Computed values

* intermetallic RuCo3Ni3Zn (Fmm2, No. 42): r2SCAN meta-GGA (remark: doubtful: it includes the strain energy of another functional's geometry) E_form 0.05 eV/atom
* ScIn3Ga4O12 (C2/m): r2SCAN meta-GGA E_form -2.21 eV/atom
* Ni6CuAgSnPb11 (Pm, No. 6): rev-vdW-DF2 (remark: doubtful: it includes the strain energy of another functional's geometry) E_form 0.10 eV/atom
* titanium tin tantalum sulfide (TiSn2TaS8) (P2/m, No. 10): rev-vdW-DF2 E_form -0.86 eV/atom
* Si4GeSn3 (P3m1, No. 156): HSE06 hybrid DFT (remark: doubtful: it includes the strain energy of another functional's geometry) E_form 0.14 eV/atom
* MgCu2SiS2TeSe (Cm, No. 8): HSE06 hybrid DFT E_form -0.67 eV/atom
* titanium manganese selenide (Ti2MnSe6) (C2/m, No. 12): r2SCAN+rVV10 E_form -1.09 eV/atom
* HfZrTiS3Se3 (Cm): r2SCAN+D3(BJ) E_form -1.62 eV/atom
* titanium tantalum germanide (TiTaGe) (P-62m, No. 189): GGA-PBEsol E_form -0.53 eV/atom
* hafnium vanadium carbide (Hf2VC3) (I4/mmm, No. 139): r2SCAN+SOC (remark: doubtful: it includes the strain energy of another functional's geometry) E_form -0.82 eV/atom
* BaCuAsS4 (I-4, No. 82): WC (remark: doubtful: it includes the strain energy of another functional's geometry) E_form -0.69 eV/atom
* intermetallic MgLa3Al (Cmcm, No. 63): GGA-PBEsol E_form -0.16 eV/atom
* Ba4Sr4Si3Ge (P-43m, No. 215): GGA-PBEsol E_form -0.35 eV/atom
* calcium chromium molybdenum oxide (CaCrMoO6) (Cm, No. 8): LAK (remark: doubtful: it includes the strain energy of another functional's geometry) E_form -2.43 eV/atom
* vanadium gold sulfide (V2AuS4) (Imm2, No. 44): OFR2 (remark: doubtful: it includes the strain energy of another functional's geometry) E_form -0.88 eV/atom
* SrSO2 (Aea2, No. 41): DFT-LDA (remark: doubtful: it includes the strain energy of another functional's geometry) E_form -2.19 eV/atom
* TaIr5 (Cmmm): r2SCAN meta-GGA E_form -0.45 eV/atom
* tantalum vanadium molybdenum oxide (TaVMo2O11) (R3m, No. 160), 2D sheet, 1 layer thick: vdW-DF-C09 E_form -2.28 eV/atom
* Ga5As4Sb (I-4m2): DFT-LDA (remark: doubtful: it includes the strain energy of another functional's geometry) E_form -0.27 eV/atom
* intermetallic LaNiRhSn2 (P4/nmm, No. 129): GGA-PBEsol E_form -0.70 eV/atom
* Sc2BiSbTe6 (Pm, No. 6): TM (remark: doubtful: it includes the strain energy of another functional's geometry) E_form -0.72 eV/atom
* uranium iron silicide (UFe2Si2) (I4/mmm, No. 139): SOGGA E_form -0.60 eV/atom
* intermetallic AuSn (Pnma, No. 62): HSE06 hybrid DFT (remark: doubtful: it includes the strain energy of another functional's geometry) E_form -0.10 eV/atom [measured: AuSn (hexagonal, P63/mmc): formation enthalpy = -0.158 eV/atom (298 K)]
* Cs2SnBr4I2 (I4/mmm, No. 139): PET-OMAD-S (machine-learned potential) E_form -1.29 eV/atom